Calculated properties

Migration of the Os interstitial in zirconium disilicide (Cmcm) (axis convention c < a < b) was studied in r2SCAN, where its Bader charge on Os in the most stable configuration equals -2.79 e, its magnetic moment of Os in the lowest-energy state equals 0 μ_B, its ΔV_rel (ground state) equals 18.9 Å3, its nearest osmium-silicon separation in the lowest-energy state equals 2.31 Å and its nearest osmium-zirconium separation in the lowest-energy state equals 2.94 Å.
Within PBEsol, the band of the bend of NH bonded to two B and Si (the higher in wavenumber of 2 such; one mode per cell) at the reacting site after the step N-H* + B2H6 → N-B2H5* + H2 on β-Si3N4(0001) with 6.0 NH2 and 6.0 NH per nm² (1.5 nm² cell) (remark: such values missed their lab check in r2SCAN+rVV10; the product may have lower forms) is found to have a harmonic frequency of 1327 cm⁻¹.
Within HISS, the complex formed by Ca substituting for Hf and an interstitial F atom (Ca_Hf–Fᵢ) in m-hafnium(IV) oxide (total magnetic moment 1 μB for q = -2 and 0 μB for q = -3, metastable configuration at q = -2) (remark: one charge is never the lowest (negative U)) is found to have a ΔQ (-2/-3) of 3.56 amu^½ Å and a peak atomic displacement for the -2/-3 charge-state pair of 0.24 Å.
Within HISS, N on O's site near the interface of amorphous SiO2 on amorphous InGaZnO4 (model 2) (1.5 Å into the amorphous InGaZnO4 from interface 1) (remark: one site in one model; a metastable level in HSE06; the defect moves or rebonds away from this site; an unsure charge correction; the same calculation in HSE06 missed its lab check) is found to have a defect level (+3/+2) above E_V of a-InGaZnO₄ of 2.52 eV.
Within HSE06, O on N's site near the interface of SiO2 on Si3N4 (0.5 Å into the amorphous Si3N4 from interface 2, at a site bonded to 3 Si) (remark: one site in one model; this method missed its lab check) is found to have an effective electron correlation energy, U_eff, of the defect in charge state 0 of 0.47 eV.
Within r2SCAN+rVV10, the reaction O-H* + O-Zr(C5H5)(NMe2)2* → (O)2Zr(C5H5)(NMe2)* + HNMe2 (later ligand exchange; following O-H* + ZrCp(NMe2)3 → O-Zr(C5H5)(NMe2)2* + HNMe2; the grafted Zr is bonded to one O of the surface; one surface proton has also moved) on a-Ta₂O₅ surface, OH coverage 4.7 nm⁻² (periodic surface cell, 1.27 nm²) (remark: one patch of a glass that a learned potential made; the starting surface has a lower form) is found to have a ZPE correction to the reaction energy, with separated products as the final state of -0.03 eV.
Ca migration by the vacancy mechanism in Re (P63/mmc) (on Re's site, paired with a vacancy of Re) was studied in r2SCAN (remark: this method missed its lab check on differences between solutes; may not be converged with the cell's size), where its activation energy for diffusion including vacancy formation, thermal equilibrium vacancies equals 4.00 eV and its E_a for diffusion at constant c_v equals 0.75 eV.
Ir substituting for Ga (IrGa) in β-gallium sesquioxide (C2/m) (Ga site surrounded by 6 O atoms averaging 2.00 Å away, m_tot(q = +1) = 1 μB, m_tot(q = 0) = 0 μB) was studied in HISS (remark: such values missed their lab check), where its ΔE_rel at q = +1, initial geometry q = 0 equals 0.85 eV, its Huang–Rhys factor on the q = +1 potential energy surface, starting from the q = 0 structure equals 14, its effective phonon energy ħΩ in charge state +1, along the +1/0 configuration coordinate equals 53 meV, its ΔE_rel at q = 0, initial geometry q = +1 equals 0.87 eV, its Huang–Rhys factor on the q = 0 potential energy surface, starting from the q = +1 structure equals 15 and its effective phonon energy ħΩ in charge state 0, along the +1/0 configuration coordinate equals 53 meV.
Within PBEsol + spin-orbit coupling + Landauer transport, Mo at the Σ5 (310)[001] symmetric tilt grain boundary in bcc W (substituted for W, areal solute concentration 3.15 atoms/nm²) (remark: the same calculation in r2SCAN missed its lab check on pure metals' clean boundaries; may not be converged) is found to have a ΔRA relative to the clean boundary of -0.060 fΩ m², a RA of 1.18 fΩ m², a mean electron reflection probability of 48.7 % and a ballistic Landauer conductance per unit area of 0.4136 ×10¹⁵ S/m².
An O atom (of a hydroxyl; neighbours Ga at 1.97 Å (which has 4 O), Ga at 1.98 Å (5 O), In at 2.42 Å (6 O); H at 0.998 Å; 1.0 Å from the defect) at interstitial H (charge -1; as a hydroxyl; nearest metals Ga at 2.3 Å, Ga at 2.5 Å, Ga at 2.5 Å, Ga at 2.6 Å and In at 3.0 Å) in amorphous In-Ga mixed oxide with a molar In-to-Ga ratio of 1:2 was studied in LAK on r2SCAN geometries (remark: such values missed their lab check; a learned potential made the glass; metals trap two of the electrons, and in HSE06 such forms are almost never as stable as charge +1; includes a lasting rearrangement of the glass), where its ¹⁷O quadrupolar coupling constant C_Q equals -4.33 MHz and its quadrupole asymmetry parameter η equals 0.80.
Within r2SCAN+rVV10, the reaction Si-H + CH3OH → Si-OCH3 + H2 of one molecule with one Si-H bond in a-Si:H supercell of composition H₁₂Si₁₀₈ (hydrogen atomic fraction 10%) (at one 1.49 Å bond picked for a low product, with the attacked Si bonded to 1 H and 3 Si, and the leaving H to 1 Si, at the transition state) (remark: a learned potential made the glass) is found to have a partial charge of the attacked silicon from Bader analysis of 0.97 e, a QTAIM charge of the leaving H atom of -0.53 e, a Bader charge of the molecule-derived O of -1.30 e and an AIM charge on the hydrogen atom being transferred of 0.48 e.
Within r2SCAN on r2SCAN+rVV10 geometries, a surface Si atom (bonded to 4 Ni and Si, and to Si of the adsorbate; 0.2 Å above the adsorbate-free surface's top heavy atom) beside reacted SiMe3(NHSiMe3) (split into C3H9Si (on Si) and C3H10NSi (on Si)) on clean NiSi(010) slab (Miller indices referred to the Pnma cell with b shortest) (adsorbed at an areal density of 0.44/nm²) (remark: the thin slab distorts; the surface is metastable, as it has a lower form; other products may be lower) is found to have a Q_Bader of Si (ground state) of 0.05 e and a q_Bader(Si) with the core hole (hole charge included) of -0.84 e.
A Zn atom (neighbours O at 1.92, 2.00, 2.05 and 2.07 Å; nearest metal Ga at 2.95 Å; 2.9 Å from the defect) at interstitial H (charge +1; as a hydroxyl; nearest metals Zn at 2.5 Å, Ga at 2.6 Å, In at 2.6 Å, Ga at 2.8 Å and Ga at 2.8 Å) in amorphous mixed oxide of indium, gallium and zinc in the atomic proportions 1:4:1 was studied in HSE06 on r2SCAN geometries (remark: such values missed their lab check; a learned potential made the glass; includes a lasting rearrangement of the glass; the sign means little, as η is near 1), where its ⁶⁷Zn quadrupole coupling C_Q (eQV_zz/h) equals -25.0 MHz and its quadrupole asymmetry parameter η equals 0.86.
Within r2SCAN, an O atom (bonded to 1 Ti at 1.91 Å and 2 Zr at 2.01 to 2.13 Å; 2.5 Å from the defect's centre; 1.9 Å into the orthorhombic Hf0.5Zr0.5O2 from the electrode's outer plane that the polarization points away from) at interstitial O (1.5 Å into the orthorhombic Hf0.5Zr0.5O2 from the electrode's outer plane that the polarization points away from) in a stack of TiN(111)/orthorhombic Hf₀.₅Zr₀.₅O₂/TiN(111) stack with 5.6 additional O atoms per nm² (remark: one small model of the interface; the oxide has a head-to-head domain wall; includes a wider rearrangement of the stack; atoms move off their sites) is found to have a topological (Bader) charge of O in the ground state of -1.27 e and a core-hole-induced increase in on-site electron occupation for bands within about 1 eV of E_F of -0.01.
The band of the umbrella of CH3 bonded to N (one mode per cell) at the reacting site after the step NMe2* → NMe* + CH3* (earlier: NMe2 is adsorbed alone) on bare Ru(0001) (1.0 nm² cell) was studied in PBEsol (remark: such values missed their lab check in r2SCAN+rVV10; the product may have lower forms), where its harmonic frequency equals 1342 cm⁻¹.
Within PBEsol on HSE06 geometries, Hg on Si's site in zinc-blende SiGe (F-43m) (an ordered alloy, charge +1, spin 3/2, about Td symmetry, nucleus: Si with 4 Ge at 2.38 to 2.40 Å, 3.96 Å from the atom with the most spin, mean of 12 alike) (remark: the ground state is unsure; probably depends on the cell's size; sensitive to the k-mesh; the isotropic part lacks core polarization) is found to have a ²⁹Si isotropic hyperfine coupling constant of -0.60 MHz and an anisotropic ²⁹Si hyperfine constant b (A∥ = a + 2b) of -0.97 MHz.